Calculated properties

MgCdZn2O4 [Amm2], (010) surface, 8.0 Å film | r2SCAN | γ_surf: 2.29 J m-2
Ag1 As1 Sr1 (112̄0) surface [P6₃/mmc], 8.9 Å thick | LDA | mean NN distance: 2.704 Å | distance between the top and bottom atomic planes of the slab: 6.738 Å | minimum distance between any two atoms: 2.484 Å
S3 Se1 Sn1 Ti1 [Ima2], neutral tin-on-selenium antisite defect, 24-site supercell | PBE | average outward displacement of the defect's nearest neighbors: 0.275 Å | greatest distance moved by any host atom: 0.497 Å
Hf1 N4 Nb1 Ti2 [P1̄], neutral missing nitrogen atom (next to 2 Hf, 1 Nb and 3 Ti), 32-site supercell | r2SCAN (remark: doubtful: the cells may differ in a second way, such as a distortion that only some of them made, so their differences needn't come from the stated change) | density of electronic states g(E) within roughly 0.4 eV on either side of the Fermi level: 0.386 states/eV per atom
As2 Mg1 Sn1 [R3m], arsenic-site tellurium (next to 3 Mg and 1 Sn), 1 of 14 replaced | PBEsol | lattice constant a: 4.330 Å | c-axis length: 20.81 Å | average bond length at the dopant site (4 nearest neighbors): 2.780 Å | relative change in volume per atom: 2.290 %
C1 Ge2 Si2 Sn1 (010) surface [Cm], 5.5 Å thick | LDA | density of electronic states g(E) within roughly 0.2 eV on either side of the Fermi level: 0.353 states/eV per atom
Ge1 Ir1 Pt1 Si1 (100) surface [Pmn2₁], 5.4 Å thick | PBEsol | electron work function: 4.82 eV
Mo4 S5 Se3 [P3m1], neutral missing selenium atom (site 3 of 3), 36-site supercell | HSE06@PBE | theoretical maximum bandgap in the neighbourhood of the Fermi energy: 0.800 eV | theoretical gap between the highest occupied and lowest unoccupied levels: 0.800 eV
alpha-germanium (001) surface, hydrogen-terminated film, 11.5 Å thick | SevenNet-0 (machine-learned potential) | surface formation energy with respect to the bulk and H₂ molecules: 0.371 J m-2
WMo3S5Se3 [Pm] | r²SCAN+D3(BJ) | lattice constant a: 5.566 Å | b lattice parameter: 3.218 Å | c-axis length: 12.68 Å
Fe2 Ni3 [R3̄m], neutral missing iron atom, supercell of 35 atoms, under nickel-rich conditions | PBE | energy of formation: 1.68 eV
LuF3 [P-3m1] | HSE06@PBE | theoretical Eg (direct): 10.14 eV